DFT results

[HSE06 (partly with r2SCAN force constants) + T-matrix and Boltzmann transport] rutile SnO₂, Mgᵢ defect, direction-averaged, q = +2, n_def = 1e20 cm⁻³, carrier-phonon scattering not included (remark: the same calculation in r2SCAN missed its lab check on dopants that give free carriers; the defect's scattering is probably a little low): suppression of the phonon thermal conductivity at room temperature = 31 %, additional thermal resistivity at room temperature = 9.6 m K/kW
[harmonic transition-state theory on rev-vdW-DF2] reaction Ir(cod)(Cp)* → Ir(cyclo[CCH2CH2CHCHCH2CH2CH])(Cp)* + H* on Ir(111) precovered with 1.2 (Cp) per nm², 1.61 nm² cell, cod: 1,5-cyclooctadiene (remark: this method missed its lab check on clean surfaces' barriers; any barrier to entering the layer is left out; may be too fast, as any rise to the separated fragments isn't counted): log10 of the reactive sticking probability at 300 °C, assuming no blocking by the layer = -0.8